Simulation summary

| crystal | system | functional | remark | result |
|---|---|---|---|---|
| a-InGaZnO4 (cooling rate 3 K/ps) | Zn atom (bonded to 4 O; 3.23 Å from the defect) at interstitial H (charge -1; as H on metal; nearest metals Zn at 1.7 Å, Zn at 1.9 Å, In at 2.2 Å, Ga at 2.7 Å and Ga at 3.1 Å) | HSE06 on r²SCAN geometries | such values missed their lab check; a learned potential made the glass; usually not the lowest form at this charge; includes a lasting rearrangement of the glass | quadrupole coupling C_Q of ⁶⁷Zn -20.8 MHz |
| bare (-111) surface of monoclinic HfO2 | F atom (bonded to 2 Hf of the surface) of the adsorbed product of the step MoF6 → MoF5* + F*, adsorption density 0.76 nm⁻² | r²SCAN on r²SCAN+rVV10 geometries | the product may have lower forms | Bader charge of F (ground state) -0.75 e; Bader charge of F (with the core hole, counting its charge) -0.01 e; adsorbate's gain of Bader electrons with the core hole (which overstates the charge transfer) 0.15 |
| a-Ga-Zn-O (cation ratio Ga:Zn = 1:1) | Ga atom (bonded to 4 O at 1.79 to 1.89 Å), melt-quench model no. 1, without defects | LAK on r²SCAN geometries | such values missed their lab check; a learned potential made the glass; the sign means little, as η is near 1 | quadrupole coupling C_Q of ⁷¹Ga -19.4 MHz |
| Si(100) 2×1 with both atoms of every dimer bearing one H, and Br in place of 5.1 H per nm² | A = 1.18 nm² per surface cell | r²SCAN+rVV10 | - | mean Bader charge (added Br bonded to 1 Si) -0.68 e; mean Br-Si bond length (added Br bonded to 1 Si) 2.229 Å |